DFT results

crystal; space group; case; functional; remark; highest phonon wavenumber at q = 0 (without LO–TO splitting) [cm⁻¹]
monoclinic CuSn2GaO4; No. 12; +2% axial strain in the [001] direction; GGA-PBEsol; without LO-TO splitting; 632
rhombohedral MnSnF6; No. 148; -; PET-OMat-S (machine-learned potential); "not the ground state; without LO-TO splitting"; 569
SbTe2; C2/m; -; r²SCAN+D3(BJ); without LO-TO splitting; 179
tetragonal La2Ir2GeSi; No. 99; -; GGA-PBEsol; without LO-TO splitting; 343
Ga2AlBP4; R3m; -; GGA-PBEsol; without LO-TO splitting; 718
trigonal Cd4Hg2STe5; No. 156; (0001) in-plane biaxial strain of -1%; r²SCAN; without LO-TO splitting; 262
orthorhombic Ta3Ir5; No. 38; -; GGA-PBEsol; without LO-TO splitting; 215
tetragonal Ti2NbBi; No. 123; -; HSE; without LO-TO splitting; 257